Computed values

hexagonal BN, bromine atom occupying a nitrogen lattice site by r²SCAN+rVV10 → unpaired electrons (charge +2) 0.0, unpaired electrons (charge +1) 1, unpaired electrons (charge 0) 0.0, unpaired electrons (charge -2) 0.0, local moment on the Br atom (charge +1, in its PAW sphere) 0.12 μB
uncovered (110) face of molybdenum, surface Mo atom (bonded to 10 Mo, and to 3 C of the adsorbate; 0.1 Å above the adsorbate-free surface's top heavy atom) beside reacted hexafluorobutadiene (split into C4F4 (on Mo) and 2 × F (on Mo)), coverage 0.89 per nm² by PBEsol ΔSCF on r²SCAN+rVV10 geometries (remark: its lab check passed, but had no case like this; other products may be lower) → core-level Mo 3d5/2 binding energy (from the Fermi level, calibrated to one measured line) 227.81 eV, core-level Mo 3d5/2 binding-energy shift (relative to the substrate's own line) -0.08 eV
gas-phase ligand exchange Co(acac)2 + BH3 → CoH(acac) + BH2OC(CH3)(CHC(CH3)(O)), acac: acetylacetonate by PBE0-D3(BJ)//ωB97X-D3(BJ) (remark: not checked against measurements) → transition-state enthalpy at 298 K (relative to the separated reactants, quartet path, step 1 of 2) -87.1 kJ/mol
the gas-phase reaction Si(NMe2)3(OiPr) → Si(NMe2)3(OH) + propene by transition-state theory on CCSD(T)//PBE0-D3(BJ) (remark: not checked against measurements) → log10 of the high-pressure rate constant in s⁻¹ (200 °C) -15.8, log10 of the high-pressure rate constant in s⁻¹ (300 °C) -10.6, log10 of the high-pressure rate constant in s⁻¹ (400 °C) -7.0
the gas-phase dissociation VOCl2⁺ → VCl2⁺ + O by ωB97M-V//ωB97X-D3(BJ) (remark: not checked against measurements; unsure, as CCSD(T) disagrees) → dissociation energy at 0 K 4.50 eV
gaseous Mo(CO)(NO), name: carbonyl(nitrosyl)molybdenum by ωB97X-D3(BJ) (remark: a ground state's spin is unsure) → zero-point energy 0.428 eV, lowest harmonic wavenumber 101 cm-1, highest harmonic wavenumber 2036 cm-1
the gas-phase insertion SiH2I2 + SiCl2 → SiHCl2SiHI2 by transition-state theory with Eckart tunneling on PW6B95-D3(BJ)//ωB97X-D3(BJ) (remark: the same calculation in ωB97M-V missed its lab check on rates; may be far slower at low pressure) → log10 of the rate constant in cm³ molecule⁻¹ s⁻¹ (100 °C, high-pressure limit) -22.6, log10 of the rate constant in cm³ molecule⁻¹ s⁻¹ (200 °C, high-pressure limit) -21.0, log10 of the rate constant in cm³ molecule⁻¹ s⁻¹ (300 °C, high-pressure limit) -20.0, log10 of the rate constant in cm³ molecule⁻¹ s⁻¹ (400 °C, high-pressure limit) -19.2
SiCl4(ads) on Ir(111) by r²SCAN+rVV10//rev-vdW-DF2 (remark: the same calculation in rev-vdW-DF2 missed its lab check on binding energies) → harmonic free energy of adsorption at 10 Pa (200 °C) 0.52 eV, harmonic free energy of adsorption at 10 Pa (300 °C) 0.75 eV, harmonic free energy of adsorption at 10 Pa (400 °C) 0.97 eV
Si0.5Ge0.5(100)-(2×1), with one Cl on each dimer atom, etch step (*Si)GeCl3 → *SiCl + GeCl2(g) (GeCl2 leaving; once the site has reacted with 2 Cl2), at a site where one Ge atom starts bonded to Cl at 2.17, Cl at 2.17, Cl at 2.17, Si at 2.52 Å, 1.22 nm² cell by rev-vdW-DF2//r²SCAN+rVV10 (remark: r2SCAN+rVV10 missed its lab check on desorption; includes the strain of a crowded layer; one random arrangement of the alloy) → reaction energy (to the separated products) -0.39 eV, desorption energy of the gaseous product 0.34 eV
clean Si(100)-p(2×2) with buckled dimers, Si atom (bonded to 3 H and N) of intact adsorbed SiH3(NEt2), coverage 0.85 per nm² by r²SCAN+rVV10 (remark: at best metastable, as a reacted form is lower) → shortest bond length Si-H 1.47 Å, longest bond length Si-H 1.48 Å, bond length Si-N 1.88 Å, height above the adsorbate-free surface's top heavy atom 1.3 Å
D024 Pt3Ti [P6_3/mmc, #194], r2SCAN structure by r2SCAN → mean Fermi velocity 3.59 ×10⁵ m/s
In-Ga-Zn oxide (amorphous, 10:1:1 metal atomic ratio), In atom (neighbours O at 2.02, 2.09, 2.10 and 2.11 Å; nearest metal Zn at 3.36 Å; 2.11 Å from the defect) at an O vacancy (charge +2; the missing O was bonded to 3 In; nearest metals In at 2.1 Å, In at 2.3 Å, In at 2.5 Å, In at 2.9 Å and In at 3.4 Å) by r2SCAN (remark: such values missed their lab check, which had only other elements; a learned potential made the glass) → quadrupole coupling C_Q of ¹¹⁵In 549 MHz, field-gradient asymmetry η 0.39
vacancy of Hf beside a vacancy of S in free-standing monolayer 1T-HfS2 by HSE06 (remark: one charge is never the lowest in HSE06 (negative U); such values missed their lab check) → transition level above valence band (0/-1) 1.98 eV, transition level below conduction band (0/-1) 0.20 eV, transition level relative to the vacuum level (0/-1) -5.07 eV, transition level above valence band (-1/-2) 1.34 eV, transition level below conduction band (-1/-2) 0.84 eV, transition level relative to the vacuum level (-1/-2) -5.72 eV
the reaction Ti(CH3CH(CH3)O)(NH3)* → Ti(CH3CH(CH3)O)* + NH3* on N/Ti-terminated TiN(100) by harmonic transition-state theory on optB88-vdW//rev-vdW-DF2 (remark: the same calculation in rev-vdW-DF2 missed its lab check on barriers) → log10 of the forward rate constant in s⁻¹ (200 °C) 5.0, log10 of the forward rate constant in s⁻¹ (300 °C) 6.3, log10 of the forward rate constant in s⁻¹ (400 °C) 7.3, log10 of the backward rate constant in s⁻¹ (300 °C, per site at unit coverages) 9.8
gas-phase reaction MoMe5 → MoMe4 + Me by PBE0-D3(BJ) → Mo-C distance to the leaving ligand in the reactant 2.120 Å, total Wiberg-Mayer bond order to the leaving ligand 0.91, relaxed force constant of the bond that breaks 198 N/m, Bader charge on the leaving ligand in the reactant -0.33 e, electronic dissociation energy to unrelaxed fragments 246 kJ/mol
polar orthorhombic (Pca21) ZrO2 with Ga on 6.25% of the cation sites and Nb on 6.25% of the cation sites, stress-free, one quasi-random Zr28Ga2Nb2O64 cell, single domain, axis 1 the long one and 3 along the polarization as counted from fluorite by r²SCAN+rVV10 → clamped-ion piezoelectric constant e33 0.64 C/m², internal-strain part of the piezoelectric constant e33 -2.50 C/m², clamped-ion elastic constant C33 431 GPa